DFT results

crystal  method  shortest C–Ir bond length between adsorbate and surface [Å]  largest C-C bond length inside the adsorbate [Å]  r(C–H) within the adsorbate [Å]
CH2CHCHC adsorbed on Ir(100)  rev-vdW-DF2  2.00  1.51  1.10